According to r2SCAN meta-GGA, an In atom (bonded to 5 O; 3.64 Å from the defect) at interstitial H (charge -1; as H on metal; nearest metals In at 1.8 Å, Zn at 2.3 Å, In at 2.8 Å, Zn at 3.0 Å and Zn at 3.1 Å) in amorphous In-Ga-Zn-O (In:Ga:Zn = 4:2:3) (remark: not checked against measurements; a learned potential made the glass; usually not the lowest form at this charge; without the cell's charged background, about 0.2 eV higher per unit of positive charge; with the core hole its sign may differ) has an initial-state ΔBE(In 1s) vs. the In mean in the defect-free film of 0.35 eV and an initial-state In 1s core-level binding energy shift relative to the same atom in the defect-free structure of 0.36 eV. According to r2SCAN meta-GGA, an In atom (bonded to 5 O; 3.51 Å from the defect) at interstitial H (charge +1; as a hydroxyl; nearest metals In at 2.4 Å, In at 2.8 Å, Zn at 2.8 Å, In at 2.8 Å and In at 2.9 Å) in amorphous In-Ga-Zn-O (In:Ga:Zn = 3:1:1) (remark: not checked against measurements; a learned potential made the glass; without the cell's charged background, about 0.2 eV higher per unit of positive charge; with the core hole its sign may differ) has an initial-state ΔBE(In 1s) vs. the In mean in the defect-free film of 0.46 eV and an initial-state In 1s core-level binding energy shift relative to the same atom in the defect-free structure of 0.00 eV. At the r2SCAN meta-GGA level, an In atom (bonded to 5 O; to 6 O without the defect; 3.66 Å from the defect) at interstitial H (charge -1; as a hydroxyl; nearest metals Zn at 2.5 Å, In at 2.5 Å, In at 2.6 Å, Zn at 2.6 Å and In at 3.6 Å) in InGaZnO4 in a low-density amorphous state at 5.24 g/cm³ (remark: not checked against measurements; a learned potential made the glass; metals trap two of the electrons, and in HSE06 such forms are almost never as stable as charge +1; includes a lasting rearrangement of the glass; without the cell's charged background, about 0.2 eV higher per unit of positive charge; with the core hole its sign may differ) shows an initial-state ΔBE(In 1s) vs. the In mean in the defect-free film of -0.18 eV and an initial-state In 1s core-level binding energy shift relative to the same atom in the defect-free structure of 0.28 eV. According to r2SCAN meta-GGA, an In atom (bonded to 5 O; 3.93 Å from the defect) at an O vacancy holding two H (charge +2; as one H on metal and a hydroxyl; the missing O was bonded to 3 In; nearest metals In at 1.8 Å, In at 2.2 Å, In at 2.3 Å, In at 3.7 Å and In at 3.7 Å) in amorphous In-Ga oxide (In:Ga = 3:1) (remark: not checked against measurements; a learned potential made the glass; without the cell's charged background, about 0.2 eV higher per unit of positive charge; with the core hole its sign may differ) has an initial-state ΔBE(In 1s) vs. the In mean in the defect-free film of 0.13 eV and an initial-state In 1s core-level binding energy shift relative to the same atom in the defect-free structure of 0.10 eV. At the r2SCAN meta-GGA level, an In atom (bonded to 5 O and 1 H; to 5 O without the defect; 2.02 Å from the defect) at an O vacancy holding two H (charge 0; as two H on metals; the missing O was bonded to 4 In; nearest metals In at 2.1 Å, In at 2.2 Å, In at 2.7 Å, In at 3.0 Å and In at 3.5 Å) in a-In-Zn-O (cation ratio In:Zn = 2:1) (remark: not checked against measurements; a learned potential made the glass; the structure isn't a minimum in HSE06; with the core hole its sign may differ) shows an initial-state ΔBE(In 1s) vs. the In mean in the defect-free film of 0.02 eV and an initial-state In 1s core-level binding energy shift relative to the same atom in the defect-free structure of -0.26 eV. At the r2SCAN meta-GGA level, an In atom (with a share of the trapped electrons; neighbours O at 2.04, 2.18 and 2.19 Å; nearest metal Zn at 2.56 Å; 1.87 Å from the defect) at an O vacancy (charge 0; the missing O was bonded to 2 In and 2 Zn; nearest metals Zn at 1.8 Å, In at 1.9 Å, Zn at 2.2 Å, In at 2.5 Å and In at 2.9 Å) in amorphous In-Ga-Zn-O (In:Ga:Zn = 2:1:2) (remark: not checked against measurements; a learned potential made the glass; it may ionize in a larger cell; with the core hole its sign may differ) shows an initial-state ΔBE(In 1s) vs. the In mean in the defect-free film of 0.05 eV and an initial-state In 1s core-level binding energy shift relative to the same atom in the defect-free structure of 0.02 eV. According to r2SCAN meta-GGA, an In atom (bonded to 6 O; 3.74 Å from the defect) at interstitial H (charge -1; as a hydroxyl; nearest metals Zn at 2.3 Å, Ga at 2.4 Å, In at 2.6 Å, In at 2.6 Å and In at 2.9 Å) in amorphous In-Ga-Zn oxide (In:Ga:Zn = 10:1:1) (remark: not checked against measurements; a learned potential made the glass; it may ionize in a larger cell; metals trap two of the electrons, and in HSE06 such forms are almost never as stable as charge +1; includes a lasting rearrangement of the glass; without the cell's charged background, about 0.2 eV higher per unit of positive charge; with the core hole its sign may differ) has an initial-state ΔBE(In 1s) vs. the In mean in the defect-free film of -0.33 eV and an initial-state In 1s core-level binding energy shift relative to the same atom in the defect-free structure of 0.19 eV. At the r2SCAN meta-GGA level, an In atom (bonded to 6 O; 2.69 Å from the defect) at interstitial H (charge -1; as H on metal; nearest metals In at 1.7 Å, In at 1.9 Å, In at 2.7 Å, In at 2.8 Å and In at 3.4 Å) in a-In-Zn-O (cation ratio In:Zn = 1:1) (remark: not checked against measurements; a learned potential made the glass; usually not the lowest form at this charge; without the cell's charged background, about 0.2 eV higher per unit of positive charge; with the core hole its sign may differ) shows an initial-state ΔBE(In 1s) vs. the In mean in the defect-free film of -0.22 eV and an initial-state In 1s core-level binding energy shift relative to the same atom in the defect-free structure of 0.27 eV. According to r2SCAN meta-GGA, an In atom (bonded to 5 O; 3.98 Å from the defect) at an O vacancy holding one H (charge -1; as H on metal; the missing O was bonded to 3 In and 1 Ga; nearest metals Ga at 1.7 Å, In at 1.8 Å, In at 2.5 Å, Ga at 3.6 Å and Ga at 3.7 Å) in a-In-Ga-O (cation ratio In:Ga = 1:1) (remark: not checked against measurements; a learned potential made the glass; metals trap two of the electrons, and in HSE06 such forms are almost never as stable as charge +1; without the cell's charged background, about 0.2 eV higher per unit of positive charge; with the core hole its sign may differ) has an initial-state ΔBE(In 1s) vs. the In mean in the defect-free film of 0.42 eV and an initial-state In 1s core-level binding energy shift relative to the same atom in the defect-free structure of 0.02 eV. According to r2SCAN meta-GGA, an In atom (bonded to 6 O; 3.15 Å from the defect) at interstitial H (charge -1; as H on metal; nearest metals In at 1.9 Å, Zn at 1.9 Å, Zn at 3.0 Å, In at 3.1 Å and In at 3.3 Å) in amorphous In-Ga-Zn-O (In:Ga:Zn = 5:1:6) (remark: not checked against measurements; a learned potential made the glass; usually not the lowest form at this charge; without the cell's charged background, about 0.2 eV higher per unit of positive charge; with the core hole its sign may differ) has an initial-state ΔBE(In 1s) vs. the In mean in the defect-free film of -0.25 eV and an initial-state In 1s core-level binding energy shift relative to the same atom in the defect-free structure of 0.06 eV. According to r2SCAN meta-GGA, an In atom (bonded to 6 O; 3.53 Å from the defect) at interstitial H (charge -1; as H on metal; nearest metals Zn at 1.7 Å, In at 1.9 Å, In at 2.8 Å, Zn at 3.0 Å and Zn at 3.2 Å) in amorphous In-Ga-Zn oxide (In:Ga:Zn = 3:1:2) (remark: not checked against measurements; a learned potential made the glass; usually not the lowest form at this charge; includes a lasting rearrangement of the glass; without the cell's charged background, about 0.2 eV higher per unit of positive charge; with the core hole its sign may differ) has an initial-state ΔBE(In 1s) vs. the In mean in the defect-free film of 0.08 eV and an initial-state In 1s core-level binding energy shift relative to the same atom in the defect-free structure of 0.00 eV. At the r2SCAN meta-GGA level, an In atom (bonded to 6 O; 3.88 Å from the defect) at interstitial H (charge -1; as H on metal; nearest metals In at 1.9 Å, In at 2.0 Å, Ga at 3.2 Å, Ga at 3.3 Å and In at 3.3 Å) in amorphous In-Ga-Zn-O (In:Ga:Zn = 2:1:1) (remark: not checked against measurements; a learned potential made the glass; usually not the lowest form at this charge; without the cell's charged background, about 0.2 eV higher per unit of positive charge; with the core hole its sign may differ) shows an initial-state ΔBE(In 1s) vs. the In mean in the defect-free film of -0.25 eV and an initial-state In 1s core-level binding energy shift relative to the same atom in the defect-free structure of 0.02 eV.